Calculated properties

Y3C (yttrium carbide), thin (11-20)-oriented layer, about 7 Å thick
functional: HSE06
workfunction: 2.77 eV